Formula & System & Method & Remark & Change in anion energy upon geometry optimization from the neutral structure [eV] \\
\hline
gaseous ScI2 & name: scandium diiodide & ωB97M-V//ωB97X-D3(BJ) & spin-contaminated; not a one-electron transition, so may not be a spectrum's first strong band & -0.02 \\
gaseous CoCl2Br & name: bromodichlorocobalt & ωB97M-V//ωB97X-D3(BJ) & not a one-electron transition, so may not be a spectrum's first strong band & -0.36 \\